Computed values

[HISS] NaBiHf2O6 (space group R3), neutral interstitial H atom, 40-atom host supercell: computed largest energy gap near the Fermi level = 2.551 eV, computed gap between the highest occupied and lowest unoccupied levels = 1.622 eV, net spin magnetic moment per cell = 1 μ_B, maximum site-projected spin moment = 0.237 μ_B
[HSE] Ge3Si (space group Pmm2), In on the Ge site (next to 4 Ge), substituted fraction x = 1/24: computed largest energy gap near the Fermi level = 0.311 eV, computed gap between the highest occupied and lowest unoccupied levels = 0.000 eV
[HSE] SrPb2SnTe4 (space group P4/mmm), neutral interstitial H atom, 32-atom host supercell: computed largest energy gap near the Fermi level = 0.289 eV, computed gap between the highest occupied and lowest unoccupied levels = 0.000 eV
[DD-PBE0] LiH3NI (space group P21): computed largest energy gap near the Fermi level = 6.772 eV, computed gap between the highest occupied and lowest unoccupied levels = 6.772 eV